Q: What does G0W0@ωB97X-D3(BJ)//ωB97X-D3(BJ) give for gaseous Al(NMe2)3 (name: tris(dimethylamido)aluminium) (remark: not checked against measurements)?
A: The negative of the energy of occupied level 2 relative to vacuum, counted from the highest, degenerate levels grouped is 8.8 eV, the negative of the energy of occupied level 3 relative to vacuum, counted from the highest, degenerate levels grouped is 11.5 eV, the negative of the energy of occupied level 4 relative to vacuum, counted from the highest, degenerate levels grouped is 12.8 eV, the negative of the energy of occupied level 5 relative to vacuum, counted from the highest, degenerate levels grouped is 13.6 eV, the negative of the energy of occupied level 6 relative to vacuum, counted from the highest, degenerate levels grouped is 14.8 eV and the negative of the energy of occupied level 7 relative to vacuum, counted from the highest, degenerate levels grouped is 15.2 eV.

Q: What does LC-ωPBE-D3(BJ)/SMD//B3LYP-D4 give for the aqueous cleavage of the Si-C bond of SiF3-CH2SiH3 (a cluster model of SiC or SiCO) by water (helped by ethylenediamine) (3 further explicit waters, etchant at 1 mol/L, associative path) (remark: this method missed its lab check)?
A: The Gibbs energy change ΔG for forming the prereaction complex from the separated reactants at 25 °C is 26.0 kJ mol⁻¹, the G(TS1) − G(separated reactants) for Si–O bond formation with H transfer at 25 °C is 32.4 kJ mol⁻¹, the G$_{rel}$ of the 1st intermediate (adduct, T = 25 °C, referenced to separated reactants) is -31.9 kJ mol⁻¹, the ΔG(separated reactants → TS2) for Si–O bond formation with transfer of H at 25 °C is 10.4 kJ mol⁻¹, the G$_{rel}$ of intermediate 2 (adduct, 25 °C, reference: reactants at infinite separation) is 0.1 kJ mol⁻¹ and the free energy of transition state 3 relative to the isolated reactants, Si-C rupture and H transfer, 25 °C is 110.0 kJ mol⁻¹.

Task: estimate the rev-vdW-DF2 result for bond cleavage in adsorbed SiCl$_2$N(CH$_3$)$_2$ yielding SiClN(CH$_3$)$_2$* + Cl* on the Mo/Si termination of tetragonal MoSi$_2$(110) (remark: not checked against measurements).
Answer: energy of reaction with all species adsorbed separately -0.28 eV

Task: estimate the r²SCAN+rVV10 result for a 6-atom Nb cluster on bare ZrN(100) (unreacted with the surface) (remark: this method missed its lab check; the program warned about an electronic state).
Answer: E$_{upright}$/heaped − E$_{flat}$ 1.05 eV

Q: What does r²SCAN give for a free-standing 0.8 nm thick (10-10) film of Pd$_2$Al$_3$ [P$\bar{3}$m1] (7 atomic layers, both faces Al-terminated, 300 K, current along [1-210], by projection on atomic spheres)?
A: The ballistic conductance projected onto layer 1 from the top (Al), normalised to the total is 4.6 %, the fraction of the ballistic conductance carried by layer 2 from the top (Al/Pd) is 21.0 %, the fraction of the ballistic conductance carried by layer 3 from the top (Al/Pd) is 23.0 % and the ballistic conductance projected onto layer 4 from the top (Al), normalised to the total is 2.7 %.

Q: What does HSE06 give for a hafnium substitutional on germanium paired with a nitrogen substitutional on oxygen in α-quartz germanium oxide (charge +1, spin 1, about C1 symmetry, nucleus: O with 1 Ge at 1.74 Å and 1 Hf at 1.92 Å, 2.76 Å from the atom with the most spin)?
A: The ¹⁷O A-tensor eigenvalue of smallest magnitude is -2.71 MHz, the ¹⁷O principal hyperfine coupling constant (middle by magnitude) is -3.03 MHz, the principal component of A(¹⁷O) with the largest absolute value is -12.7 MHz and the A$_{iso}$^core(¹⁷O) is 2.69 MHz.

Task: estimate the PBEsol ΔSCF on r²SCAN geometries result for O on C's site next to S on C's site in C [Fd-3m] (charge +2, atom: C with 3 C at 1.51 to 1.54 Å and 1 O at 1.52 Å, 1.5 Å from the defect) (remark: such values missed their lab check; one k-point can split like atoms by about 0.3 eV).
Answer: ΔE$_B$(C 1s) relative to the perfect crystal 3.42 eV

Task: estimate the LAK with a full core hole on r²SCAN geometries result for an O atom (neighbours Ga at 1.82 Å (which has 4 O), Ga at 1.97 Å (4 O), In at 2.10 Å (5 O); 2.28 Å from the defect) at an O vacancy (charge +2; the missing O was bonded to 1 In and 2 Ga; nearest metals Ga at 2.2 Å, In at 2.3 Å, Ga at 2.7 Å, Ga at 2.9 Å and Ga at 3.3 Å) in non-crystalline In-Ga oxide of metal composition In:Ga = 1:5 (1 eV broadening, energy scale calibrated to ZnO's measured peak) (remark: such values missed their lab check; a learned potential made the glass).
Answer: E$_{onset}$ (O K-edge, σ = 0.25 Mb) 531.44 eV, O K-edge absorption centroid position in the 528–548 eV window 538.44 eV, position of the 1st of 3 absorption peaks at the O K edge 531.5 eV, energy of the 2nd of 3 maxima in the oxygen K-edge X-ray absorption spectrum 533.9 eV and energy of the 3rd of 3 peaks in the O K-edge XAS spectrum 537.7 eV

Q: What does PBE0-D3(BJ) on r²SCAN+rVV10 geometries give for the reaction Si-C + H2S → Si-SH + H-C of one molecule with one Si-C bond in amorphous SiOCN (hydrogen content 11 at.%, cell composition Si$_{40}$O$_{40}$N$_{18}$C$_{10}$H$_{14}$) (lowest found in a search over such bonds) (remark: barely checked against measurements; the glass is a bond-switching model; probably about 0.2 eV too low, to judge by coupled cluster on molecules; includes a lasting rearrangement of the glass)?
A: The energy of the activated complex relative to the free gas and the bare glass is 1.14 eV.

Task: estimate the PBEsol on r²SCAN+rVV10 geometries result for rock-salt MgO with 1 Ti on Mg sites and 1 Mg vacancy in a 16-formula-unit supercell (lowest arrangement found, stress-free, space group I4/mmm, pseudocubic axes a ≤ b ≤ c) (remark: this method missed its lab check).
Answer: optical dielectric constant ε$_{opt}$ (E ∥ a) 3.45, high-frequency dielectric constant along b 3.45 and ε$_∞$ along c 3.41

Task: estimate the RPBE//r²SCAN+rVV10 result for the reaction Sc(OCH3)2* + CH3OH(g) → Sc(OCH3)3* + H* (on O) at a top Sc atom (originally bonded to 5 O) on bare bixbyite Sc2O3(111) (1.67 nm² cell) (remark: not checked against measurements; a state may be metastable).
Answer: reaction energy of ligand uptake -0.41 eV

Task: estimate the RPBE on rescaled PBEsol geometries result for the step along [010] on the (100) surface of nickel [Fm$\bar{3}$m] (unreconstructed, one layer high, from the vicinal (701) surface with terraces 12.1 Å wide) (remark: such dipoles came out smaller than the few measured ones).
Answer: step-induced dipole moment μ per edge repeat (μ > 0 lowers the work function) 0.176 D

Task: estimate the r²SCAN + harmonic transition-state theory result for an intact Si-O bond near the SiO$_2$/Si interface on the (001) face (0.5 Å into the Si from interface 1, total charge 0, reaction: Si-O + H2 → Si-H + H-O) (remark: one path at one site in one model; only H's modes are counted; no tunnelling; not checked against measurements).
Answer: hydrogen/deuterium rate ratio of the forward reaction at 125 °C 2.0, hydrogen/deuterium rate ratio of the forward reaction at 400 °C 2.0, KIE (k$_H$/k$_D$) of the reverse reaction at 125 °C 4.1 and KIE (k$_H$/k$_D$) of the reverse reaction at 400 °C 2.5

Q: What does GGA-PBEsol give for zinc in an interstitial position in gallium(III) phosphide (in the lowest form on its migration path) (remark: not checked against measurements)?
A: The relaxation volume of the defect with charge +2, electron chemical potential at the VBM is 17.0 Å³ and the V$_{rel}$ (q = +2, E$_F$ = CBM) is 10.2 Å³.

Task: estimate the PBEsol on rescaled r²SCAN geometries result for a free-standing 1.12 nm thick (101) film of CuAl2 [I4/mcm] (18 atomic layers, both faces Al-terminated and cut 0.34 Å above the next Cu layer, with 4.3 F atoms/nm² adsorbed in an ordered layer on the top face, 300 K, current along [010]) (remark: not checked against measurements).
Answer: ballistic conductance per unit width at E − E$_F$ = -0.2 eV 9.32 G₀/nm, ballistic conductance per unit width at E − E$_F$ = -0.1 eV 8.08 G₀/nm, ballistic conductance per unit width at E − E$_F$ = +0.1 eV 7.63 G₀/nm and ballistic conductance per unit width at E − E$_F$ = +0.2 eV 7.72 G₀/nm

Task: estimate the optB88-vdW//rev-vdW-DF2 result for the reaction Cu(CH3C(O)CHC(CH2)O)(acac)* → Cu(acac)* + CH3C(O)CHC(CH2)O* on Al/Cu-terminated η2-CuAl(001) (axes b < c < a) (acac: acetylacetonate) (remark: the same calculation in rev-vdW-DF2 missed its lab check).
Answer: barrier height from the adsorbed reactant to the transition state 1.28 eV